Computed values

We ran HSE06 on trigonal KRhTe2 (space group P-3m1, trigonal) and found that its calculated lowest direct bandgap is 1.510 eV.